optB88-vdW run on Ti2S3Te (space group P3m1), at 2 GPa finished: electronic DOS in a window of about ±0.2 eV centered on the Fermi energy = 0.371 states/eV per atom
HSE run on HgAgKS2 (space group #12), (010) biaxial strain, ε = +1.5% finished: calculated band gap = 1.20 eV
rev-vdW-DF2 run on massicot (PbO), at 0.5 GPa finished: calculated band gap = 1.95 eV [lab value: PbO (massicot (β), Pbcm) at ambient pressure: band gap 2.8 eV (approximate value)]
HSE run on Cs2NaCoC6N6 (space group Fm-3m), +2.4% biaxial strain in the (001) plane (remark: doubtful) finished: directionally averaged hole effective mass (harmonic mean) = 4.920 m₀
HSE12s run on Ta2WMo6 (space group C2/m) finished: electronic DOS in a window of about ±0.2 eV centered on the Fermi energy = 0.392 states/eV per atom
GGA-PBEsol run on Pd9Mn2Zr (space group #123), uniaxially strained by +2.4% along [100], zero transverse strain finished: average nearest-neighbour interatomic distance = 2.738 Å, shortest Pd–X distance (X in the first shell) = 2.700 Å, distance from palladium to the furthest atom in its first coordination sphere = 2.822 Å
HSE run on Yb4P2O (space group #139) (remark: 4f levels left out) finished: calculated band gap = 1.69 eV
GGA-PBEsol run on WCrN2 (space group #25), (001) biaxial strain, ε = +1.6% finished: electronic DOS in a window of about ±0.2 eV centered on the Fermi energy = 0.641 states/eV per atom, Fermi-surface average of vF = 3.366 10⁵ m/s, energy relative to the unstrained structure = 11.90 meV atom⁻¹, half-trace of the in-plane stress tensor (compression negative) = 13.23 GPa